Simulation summary

Q: What does DFT-LDA give for Mg3Zn3B2N6 in I4mm, tetragonal (remark: doubtful: it includes the strain energy of another functional's geometry)?
A: The energy of mixing from Mg3BN3 and Zn3BN3 in the P4/mmm structure is -26.40 meV/atom.